DFT results

MgSnN2 (P-4m2)
functional: the study of doping limits (r2SCAN+rVV10, against HSE06's band edges)
p-type doping limit relative to the valence band maximum: 1.28 eV
n-type doping limit (E_CBM − EF): -0.92 eV

Lu3InN4 (P2/c)
functional: the study of doping limits (r2SCAN, against HSE06's band edges)
p-type doping limit relative to the valence band maximum: 0.19 eV
n-type doping limit (E_CBM − EF): 0.00 eV
max(n-type doping limit below CBM, p-type doping limit above VBM): 0.19 eV

SrZnOS (P6_3mc)
functional: the study of doping limits (r2SCAN+rVV10, against HSE06's band edges)
p-type doping limit relative to the valence band maximum: 0.93 eV
n-type doping limit (E_CBM − EF): 0.14 eV

Na2Ti3O7 (P2_1/m)
functional: the study of doping limits (r2SCAN, against HSE06's band edges)
p-type doping limit relative to the valence band maximum: 1.99 eV
n-type doping limit (E_CBM − EF): 0.44 eV

GeSi4C5 (I-4)
functional: the study of doping limits (r2SCAN, against HSE06's band edges)
p-type doping limit relative to the valence band maximum: -0.46 eV
n-type doping limit (E_CBM − EF): -1.73 eV
max(n-type doping limit below CBM, p-type doping limit above VBM): -0.46 eV

GaAlSb2 (I-42d)
functional: the study of doping limits (r2SCAN+rVV10, against HSE06's band edges)
p-type doping limit relative to the valence band maximum: -0.66 eV
n-type doping limit (E_CBM − EF): 0.09 eV

W2SeS3 (P-6m2)
functional: the study of doping limits (r2SCAN+rVV10, against HSE06's band edges)
p-type doping limit relative to the valence band maximum: -2.50 eV
n-type doping limit (E_CBM − EF): -1.14 eV

Ca3PbS4 (Cmmm)
functional: the study of doping limits (r2SCAN+rVV10, against HSE06's band edges)
p-type doping limit relative to the valence band maximum: -0.70 eV
n-type doping limit (E_CBM − EF): 1.03 eV

Ge15Si2 (F-43m)
functional: the study of doping limits (r2SCAN, against HSE06's band edges)
p-type doping limit relative to the valence band maximum: -0.20 eV
n-type doping limit (E_CBM − EF): -1.05 eV

La2Se2S (Pnma)
functional: the study of doping limits (r2SCAN+rVV10, against HSE06's band edges)
p-type doping limit relative to the valence band maximum: -0.12 eV
n-type doping limit (E_CBM − EF): -1.48 eV

Ba2CuScO4 (P4/mmm)
functional: the study of doping limits (r2SCAN, against HSE06's band edges)
p-type doping limit relative to the valence band maximum: 0.52 eV
n-type doping limit (E_CBM − EF): 0.74 eV

Li2SiTeSe2 (Cmc2_1)
functional: the study of doping limits (r2SCAN+rVV10, against HSE06's band edges)
p-type doping limit relative to the valence band maximum: 0.62 eV
n-type doping limit (E_CBM − EF): 0.70 eV
lower of the two doping limits, each measured into the gap from its band edge: 0.62 eV

YCuTh2O5Se (P4/nmm)
functional: the study of doping limits (r2SCAN, against HSE06's band edges)
p-type doping limit relative to the valence band maximum: 0.21 eV

monoclinic PbTeO3
functional: the study of doping limits (r2SCAN, against HSE06's band edges)
p-type doping limit relative to the valence band maximum: 1.52 eV

LiCuZnGeS4 (I-4)
functional: the study of doping limits (r2SCAN, against HSE06's band edges)
p-type doping limit relative to the valence band maximum: 0.72 eV
n-type doping limit (E_CBM − EF): 0.92 eV
lower of the two doping limits, each measured into the gap from its band edge: 0.72 eV

Ba4Hf2C2O7 (P4/nmm)
functional: the study of doping limits (r2SCAN, against HSE06's band edges)
p-type doping limit relative to the valence band maximum: 3.49 eV

SrNb2O4 (Pbcm)
functional: the study of doping limits (r2SCAN, against HSE06's band edges)
p-type doping limit relative to the valence band maximum: -1.84 eV
n-type doping limit (E_CBM − EF): 0.35 eV

LaCuOSe (P4/nmm)
functional: the study of doping limits (r2SCAN, against HSE06's band edges)
p-type doping limit relative to the valence band maximum: -0.91 eV
n-type doping limit (E_CBM − EF): 1.98 eV

Zn4B6O13 (I-43m)
functional: the study of doping limits (r2SCAN, against HSE06's band edges)
p-type doping limit relative to the valence band maximum: 1.08 eV
n-type doping limit (E_CBM − EF): 0.31 eV

Li6CdGe3Te2Se4S4 (C2)
functional: the study of doping limits (r2SCAN, against HSE06's band edges)
p-type doping limit relative to the valence band maximum: 1.07 eV
n-type doping limit (E_CBM − EF): 1.04 eV
lower of the two doping limits, each measured into the gap from its band edge: 1.04 eV

Li4Sr4Sb3As (Pm)
functional: the study of doping limits (r2SCAN, against HSE06's band edges)
p-type doping limit relative to the valence band maximum: -0.81 eV
n-type doping limit (E_CBM − EF): -0.21 eV

Sr2CuO2Cl (R-3m)
functional: the study of doping limits (r2SCAN, against HSE06's band edges)
p-type doping limit relative to the valence band maximum: 0.46 eV
n-type doping limit (E_CBM − EF): 1.27 eV

CdSiP2 (Pna2_1)
functional: the study of doping limits (r2SCAN, against HSE06's band edges)
p-type doping limit relative to the valence band maximum: 0.00 eV
n-type doping limit (E_CBM − EF): 0.18 eV
max(n-type doping limit below CBM, p-type doping limit above VBM): 0.18 eV

AgGa5S8 (P-4)
functional: the study of doping limits (r2SCAN+rVV10, against HSE06's band edges)
p-type doping limit relative to the valence band maximum: 0.85 eV
n-type doping limit (E_CBM − EF): 0.63 eV
lower of the two doping limits, each measured into the gap from its band edge: 0.63 eV

Sr2AuO3 (C2/m)
functional: the study of doping limits (r2SCAN+rVV10, against HSE06's band edges)
p-type doping limit relative to the valence band maximum: -0.41 eV
n-type doping limit (E_CBM − EF): 1.81 eV

MgSe (P4_2/mnm)
functional: the study of doping limits (r2SCAN, against HSE06's band edges)
p-type doping limit relative to the valence band maximum: 0.42 eV
n-type doping limit (E_CBM − EF): -0.62 eV
max(n-type doping limit below CBM, p-type doping limit above VBM): 0.42 eV

ZnAu2O4 (Fddd)
functional: the study of doping limits (r2SCAN, against HSE06's band edges)
p-type doping limit relative to the valence band maximum: 1.00 eV
n-type doping limit (E_CBM − EF): 0.37 eV
lower of the two doping limits, each measured into the gap from its band edge: 0.37 eV

Ra2HfTiO6 (Fm-3m)
functional: the study of doping limits (r2SCAN, against HSE06's band edges)
p-type doping limit relative to the valence band maximum: 1.01 eV
n-type doping limit (E_CBM − EF): -0.26 eV

Lu15BiO24 (R-3)
functional: the study of doping limits (r2SCAN, against HSE06's band edges)
p-type doping limit relative to the valence band maximum: 0.59 eV
n-type doping limit (E_CBM − EF): 1.91 eV

BaLu2Se4 (Pnma)
functional: the study of doping limits (r2SCAN+rVV10, against HSE06's band edges)
p-type doping limit relative to the valence band maximum: -0.68 eV
n-type doping limit (E_CBM − EF): -1.10 eV

Hg4CdTeS4 (I-4)
functional: the study of doping limits (r2SCAN+rVV10, against HSE06's band edges)
p-type doping limit relative to the valence band maximum: 0.13 eV
n-type doping limit (E_CBM − EF): -0.71 eV

Sr3Ca3Sc2Ir2O12 (R32)
functional: the study of doping limits (r2SCAN, against HSE06's band edges)
p-type doping limit relative to the valence band maximum: -1.07 eV
n-type doping limit (E_CBM − EF): 2.98 eV